## the gas-phase protolysis Ti(OH)Br3 + H2O → Ti(OH)2Br2 + HBr
transition-state theory with Eckart tunneling on CCSD(T)//ωB97X-D3(BJ) results
remark: the same calculation in ωB97M-V missed its lab check on rates; its basis overbinds saddles with such heavy atoms, so the barrier is probably too low
log10 of the bimolecular rate constant in cm³/(molecule·s) at 100 °C (high-pressure limit): -19.7
log10 of the bimolecular rate constant in cm³/(molecule·s) at 200 °C (high-pressure limit): -18.4
log10 of the bimolecular rate constant in cm³/(molecule·s) at 300 °C (high-pressure limit): -17.5
log10 of the bimolecular rate constant in cm³/(molecule·s) at 400 °C (high-pressure limit): -16.9

## ligand-exchange pathway from WOCl4 + GeH4 to WH(O)Cl3 + GeH3Cl in the gas phase
transition-state theory with Eckart tunneling on PW6B95-D3(BJ)//ωB97X-D3(BJ) results
remark: not checked against measurements; part of the path wasn't followed, so the barrier may be higher
log10 of the bimolecular rate constant in cm³/(molecule·s) at 100 °C (high-pressure limit): -25.9
log10 of the bimolecular rate constant in cm³/(molecule·s) at 200 °C (high-pressure limit): -23.2
log10 of the bimolecular rate constant in cm³/(molecule·s) at 300 °C (high-pressure limit): -21.4
log10 of the bimolecular rate constant in cm³/(molecule·s) at 400 °C (high-pressure limit): -20.2